First-principles data

[LDA] double perovskite strontium aluminum tantalate, point defect In_Sr, 25% In (remark: doubtful): total spin moment per cell = 0.261 Bohr magnetons, largest single-site spin moment (m_max) = 0.122 Bohr magnetons
[PET-OMat-S (machine-learned potential)] Ni₃CuBa₂P₈ (No. 115): volume per atom = 18.2 A^3/atom